According to r²SCAN, In2BP3 (space group I-4m2, #119) (under uniaxial strain of +1.5% in the [001] direction) has a strain energy E_s of 1.689 meV per atom and a stress along the uniaxial loading direction (positive for tension) of 1.844 GPa.
At the GGA-PBEsol level, Ti2Pt2GeSi (space group R3m, #160) (under uniaxial strain of -1.5% in the [0001] direction) shows a strain energy E_s of 2.881 meV per atom and a stress along the uniaxial loading direction (positive for tension) of -3.550 GPa.
According to DFT-LDA, Sn3Pt2S8Se2 (space group P3m1) (-1.5% uniaxial strain along [11-20]) (remark: doubtful: it relaxed to a cell whose proportions differ from the given one's by over 8%) has a strain energy E_s of 1.771 meV per atom and a stress along the uniaxial loading direction (positive for tension) of -1.900 GPa.
At the GFN1-xTB (tight binding) level, PbTe (space group P63/mmc) (-1.6% uniaxial strain along [11-20]) shows a strain energy E_s of 1.056 meV per atom and a stress along the uniaxial loading direction (positive for tension) of -0.740 GPa.
According to r²SCAN, YVO4 (space group I41/amd, #141) (ε_biax = -4.5% in the (001) plane, all other strains zero) has a strain energy E_s of 60.54 meV per atom and a mean in-plane stress (negative in compression) of -18.38 GPa.
According to r²SCAN, monoclinic Ba2BiTaO6 (uniaxial [001] strain of +2%, laterally clamped) has a strain energy E_s of 4.545 meV per atom and a stress along the uniaxial loading direction (positive for tension) of 4.531 GPa.
At the MACE-MPA-0 (machine-learned potential) level, SrAlGaB2O7 (space group R3, #146) (+3% equibiaxial strain in (0001)) shows a strain energy E_s of 14.32 meV per atom and a mean in-plane stress (negative in compression) of 5.163 GPa.
At the r²SCAN level, PbSe2 (space group I4/mcm, #140) (-0.75% equibiaxial strain in (001)) shows a strain energy E_s of 0.978 meV per atom and a mean in-plane stress (negative in compression) of -0.762 GPa.
According to DFT-LDA, Rb2TlI3 (space group Immm, #71) (+1.5% equibiaxial strain in (001)) has a strain energy E_s of 1.588 meV per atom and a mean in-plane stress (negative in compression) of 0.383 GPa.
At the vdW-DF level, HfMo2O8 (space group P-3m1, #164) (ε_biax = -3.6% in the (0001) plane, all other strains zero) (remark: doubtful: it relaxed to a cell whose proportions differ from the given one's by over 8%) shows a strain energy E_s of 27.27 meV per atom and a mean in-plane stress (negative in compression) of -7.939 GPa.
At the PET-OMat-S (machine-learned potential) level, InGaAl2N4 (space group I-42m, #121) (+2.4% equibiaxial strain in (001)) shows a strain energy E_s of 9.908 meV per atom and a mean in-plane stress (negative in compression) of 5.255 GPa.
At the mBEEF level, Cd2SnSiP4 (space group I-4, #82) (+1.2% equibiaxial strain in (110)) shows a strain energy E_s of 2.638 meV per atom and a mean in-plane stress (negative in compression) of 1.651 GPa.
According to GGA-PBEsol, Cs2HgPo2 (space group C2/m, #12) (under uniaxial strain of +1.5% in the [001] direction) has a strain energy E_s of 0.372 meV per atom and a stress along the uniaxial loading direction (positive for tension) of 0.152 GPa.
According to GGA-PBEsol, α-V2O5 (space group Pmmn, #59) (under uniaxial strain of +4.5% in the [010] direction) has a strain energy E_s of 8.418 meV per atom and a stress along the uniaxial loading direction (positive for tension) of 4.935 GPa.
At the PET-OMAD-S (machine-learned potential) level, NaCl-type HfC (ε_biax = +3% in the (111) plane, all other strains zero) shows a strain energy E_s of 36.29 meV per atom and a mean in-plane stress (negative in compression) of 15.43 GPa.
According to rVV10, LaH2I (space group R-3m, #166) (sheared by +1.5% between the [11-20] and [1-100] axes) has a strain energy E_s of 0.517 meV per atom and a shear stress τ of 0.526 GPa.